Calculated properties

[r²SCAN+rVV10] Br6 Ge1 Pb1 Rb2 (P21/c): formation energy = -1.30 eV/atom
[r2SCAN] Pd5 Pt2 V1 (Pbam): formation energy = -0.24 eV/atom
[r²SCAN+rVV10] Co2 Te3 V1 (P21/m): formation energy = -0.19 eV/atom
[r²SCAN+rVV10] RaUAs2 (R-3m): formation energy = -1.15 eV/atom
[r2SCAN] Cr2 Mn1 V3 (P4/mmm): formation energy = -0.07 eV/atom
[r²SCAN+rVV10] Bi2 Mn1 Y6 (P-62m): formation energy = -0.59 eV/atom
[r²SCAN+rVV10] Se2 Te1 (P21/c): formation energy = 0.04 eV/atom
[r2SCAN] H2 Na1 P1 (C2/c): formation energy = -0.27 eV/atom
[r²SCAN+U] Cs2 F6 Mn1 Na1 (I4/mmm): formation energy = -3.01 eV/atom
[r2SCAN] B3 H12 Lu1 (Fm-3c): formation energy = -0.32 eV/atom
[r2SCAN] As4 P1 Se3 Y8 (R-3m): formation energy = -1.97 eV/atom
[r2SCAN] Ag1 Sc2 Y1 (Immm): formation energy = -0.10 eV/atom